Computed values

Task: estimate the r2SCAN+rVV10 result for polar orthorhombic (Pca21) HfO2 with La on 6.25% of the cation sites and H on 3.12% of the anion sites (stress-free, one quasi-random Hf30La2O62H2 cell) (remark: not checked against measurements).
Answer: average ion-clamped dielectric constant ε∞ 4.74

Q: What does HSE06 give for monoclinic (P21/c) HfO2 with Mg on 6.25% of the cation sites and Mo on 6.25% of the cation sites (stress-free, one quasi-random Hf28Mg2Mo2O64 cell) (remark: not checked against measurements)?
A: The average ion-clamped dielectric constant ε∞ is 4.40.

Task: estimate the r2SCAN+rVV10 result for Gd,Si-codoped polar orthorhombic (Pca2_1) Hf0.5Zr0.5O2 with Gd on 12.5% and Si on 6.25% of the cation sites and compensating vacancies on 3.12% of the O sites (zero pressure, one Hf13Zr13Gd4Si2O62 SQS) (remark: not checked against measurements; a more distorted form of the stress-free polar phase is lower).
Answer: average ion-clamped dielectric constant ε∞ 4.66

Q: What does PBEsol give for ferroelectric orthorhombic HfO2 (space group Pca21) with 1.56% of the anion sites occupied by N and 1.56% by H (Hf32O62NH periodic cell, no epitaxial constraint, relaxed lattice) (remark: not checked against measurements)?
A: The average ion-clamped dielectric constant ε∞ is 5.21.

Q: What does r2SCAN+rVV10 give for Y/H co-substituted polar orthorhombic HfO2, Y at 3.12% of the cation sublattice and H at 1.56% of the anion sublattice (zero pressure, one Hf31YO63H SQS) (remark: not checked against measurements)?
A: The average ion-clamped dielectric constant ε∞ is 4.72.

Q: What does r2SCAN give for polar o-Hf0.75Zr0.25O2 with 3.12% of the cations replaced by Ge (zero pressure, one Hf23Zr8GeO64 SQS) (remark: not checked against measurements)?
A: The average ion-clamped dielectric constant ε∞ is 4.77.

Task: estimate the r2SCAN result for La,H-codoped monoclinic Hf0.5Zr0.5O2 (P21/c) with La on 3.12% of cation sites and H on 1.56% of anion sites (zero pressure, one Zr16Hf15LaO63H SQS) (remark: not checked against measurements).
Answer: average ion-clamped dielectric constant ε∞ 4.71

Q: What does LDA give for Tm-doped polar orthorhombic Hf0.5Zr0.5O2 (Pca2₁) with Tm on 12.5% of cation sites and charge-compensating vacancies on 3.12% of O sites (zero pressure, one Hf14Zr14Tm4O62 SQS) (remark: not checked against measurements)?
A: The average ion-clamped dielectric constant ε∞ is 5.16.